{"compound": "monoclinic HfO₂", "space_group": "P2₁/c", "system": "complex formed by Sn substituting for Hf and Y substituting for Hf, in the q = -1 charge state", "method": "r2SCAN", "Bader charge of O (one atom 4.2 Å from the defect's centre) [e]": -1.37}